Computed values

DD-PBE0 on HSE06 geometries predicts that Fe on In's site in bixbyite In2O3 [Ia-3] (charge +2, spin 3/2, on the In site with 6 O at a mean 2.18 Å, about S6 symmetry, nucleus: O with 1 Fe at 1.91 Å and 3 In at 2.25 to 2.33 Å, 1.91 Å from the atom with the most spin, mean of 6 alike) has an isotropic ¹⁷O hyperfine coupling a of -5.89 MHz, an axial ¹⁷O hyperfine coupling b (A∥ = a + 2b) of 5.84 MHz, a quadrupole coupling eQVzz/h of ¹⁷O of -6.69 MHz and a net spin on the atom (in its Voronoi cell) of -0.038 electrons.